* sodium protactinium oxide (NaPaO$_3$) in P4/nmm: DFT-HSE06 theoretical band gap E$_g$ 3.82 eV
* Hg2CdSe3 in Cc: r²SCAN+rVV10 theoretical band gap E$_g$ 0.00 eV
* SrMg3Hf4O12 in R3: DFT-HSE06 theoretical band gap E$_g$ 6.24 eV
* Ag$_7$F$_{42}$Mn$_6$Po in P$\bar{1}$: r²SCAN+U theoretical band gap E$_g$ 0.63 eV